Computed values

SrFeIO₆ [P312] by r²SCAN + SOC → MAE/V 0.058 MJ/m³, MAE 0.045 meV per magnetic atom
Ni₈Ir₂Ge [C2/m] by r²SCAN + SOC → MAE/V 1.34 MJ/m³, MAE 0.11 meV per magnetic atom, magnetocrystalline anisotropy field μ₀H_A 7.8 T, magnetic hardness parameter √(K/(μ₀M_s²)) 3.00, theoretical maximum energy product 37 kJ/m³
Ni [P6₃/mmc] by r²SCAN + SOC → MAE/V -0.046 MJ/m³, MAE -0.0030 meV per magnetic atom; vs experiment: Ni (fcc, Fm-3m): magnetic anisotropy constant -0.00548 MJ/m³
FeCo3 [I4/mmm] by r²SCAN + SOC → MAE/V -0.34 MJ/m³, MAE -0.023 meV per magnetic atom
Fe12P5 [R32] by r²SCAN + SOC → MAE/V -0.77 MJ/m³, MAE -0.083 meV per magnetic atom
Fe₆B₂P [Immm] by r²SCAN + SOC → MAE/V 0.053 MJ/m³, MAE 0.0049 meV per magnetic atom, magnetocrystalline anisotropy field μ₀H_A 0.075 T, magnetic hardness parameter √(K/(μ₀M_s²)) 0.15, theoretical maximum energy product 101 kJ/m³
FePt₆Ga [P4/mmm] by r²SCAN + SOC → MAE/V 0.37 MJ/m³, MAE 0.27 meV per magnetic atom
C14 HfFe2 [P63/mmc] by r²SCAN + SOC → MAE/V -0.51 MJ/m³, MAE -0.070 meV per magnetic atom
Fe₄Co₂GeSi [P4̄m2] by r²SCAN + SOC → MAE/V 0.093 MJ/m³, MAE 0.0086 meV per magnetic atom, magnetocrystalline anisotropy field μ₀H_A 0.16 T, magnetic hardness parameter √(K/(μ₀M_s²)) 0.24, theoretical maximum energy product 165 kJ/m³
MnCu₄ [I4/m] by r²SCAN + SOC → MAE/V 0.054 MJ/m³, MAE 0.020 meV per magnetic atom, magnetocrystalline anisotropy field μ₀H_A 0.17 T, magnetic hardness parameter √(K/(μ₀M_s²)) 0.34, theoretical maximum energy product 84 kJ/m³
La2CoPdN [P4/mmm] by r²SCAN + SOC → MAE/V 0.14 MJ/m³, MAE 0.088 meV per magnetic atom
NiRhIrPd [P4mm] by r²SCAN + SOC → MAE/V 1.30 MJ/m³, MAE 0.44 meV per magnetic atom
Sc5Co4Pt [P4/mmm] by r²SCAN + SOC → MAE/V -0.11 MJ/m³, MAE -0.027 meV per magnetic atom
ThCr2Ge2 [I4/mmm] by r²SCAN + SOC → MAE/V 0.27 MJ/m³, MAE 0.079 meV per magnetic atom
Fe5Ni7 [C2/m] by r²SCAN + SOC → MAE/V 0.47 MJ/m³, MAE 0.033 meV per magnetic atom, magnetocrystalline anisotropy field μ₀H_A 0.69 T, magnetic hardness parameter √(K/(μ₀M_s²)) 0.45, theoretical maximum energy product 558 kJ/m³
WMoCo6 [Pmm2] by r²SCAN + SOC → MAE/V 0.37 MJ/m³, MAE 0.036 meV per magnetic atom
Sc₂Mn₃Co [Cmcm] by r²SCAN + SOC → MAE/V 1.10 MJ/m³, MAE 0.16 meV per magnetic atom
D8m Cr₅Si₃ by r²SCAN + SOC → MAE/V 0.074 MJ/m³, MAE 0.011 meV per magnetic atom
CsZnCrTe₃ [P2₁/m] by r²SCAN + SOC → MAE/V 0.059 MJ/m³, MAE 0.072 meV per magnetic atom
NiRhPd₂ [P4/mmm] by r²SCAN + SOC → MAE/V 0.85 MJ/m³, MAE 0.14 meV per magnetic atom, magnetocrystalline anisotropy field μ₀H_A 3.4 T, magnetic hardness parameter √(K/(μ₀M_s²)) 1.63, theoretical maximum energy product 80 kJ/m³
FeRh9Pt2 [P4/mmm] by r²SCAN + SOC → MAE/V -0.55 MJ/m³, MAE -0.58 meV per magnetic atom
La₂CoPt₃As₄ [P4̄m2] by r²SCAN + SOC → MAE/V -0.051 MJ/m³, MAE -0.061 meV per magnetic atom
VCrB3 [Cmcm] by r²SCAN + SOC → MAE/V 0.0037 MJ/m³, MAE 0.0009 meV per magnetic atom
Cu₂FeAl [P4/mmm] by r²SCAN + SOC → MAE/V 0.39 MJ/m³, MAE 0.12 meV per magnetic atom
MoCoNi2 [Cmcm] by r²SCAN + SOC → MAE/V 0.28 MJ/m³, MAE 0.082 meV per magnetic atom
C36 ScFe₂ by r²SCAN + SOC → MAE/V 0.18 MJ/m³, MAE 0.025 meV per magnetic atom, magnetocrystalline anisotropy field μ₀H_A 0.51 T, magnetic hardness parameter √(K/(μ₀M_s²)) 0.53, theoretical maximum energy product 160 kJ/m³
MnCrS₄ [P2/m] by r²SCAN + SOC → MAE/V 0.031 MJ/m³, MAE 0.010 meV per magnetic atom
CrNiIr₂ [I4/mmm] by r²SCAN + SOC → MAE/V -2.69 MJ/m³, MAE -0.44 meV per magnetic atom
Ti₃VZn₂ [P4/mmm] by r²SCAN + SOC → MAE/V 0.054 MJ/m³, MAE 0.031 meV per magnetic atom
Mn₂Ni₅Ga [I4/mmm] by r²SCAN + SOC → MAE/V -0.41 MJ/m³, MAE -0.078 meV per magnetic atom
Y₂Mn₂Cu₁₅ [R3̄m] by r²SCAN + SOC → MAE/V 0.018 MJ/m³, MAE 0.015 meV per magnetic atom
Cr₄ZnGeC₂ [P6̄m2] by r²SCAN + SOC → MAE/V -0.28 MJ/m³, MAE -0.042 meV per magnetic atom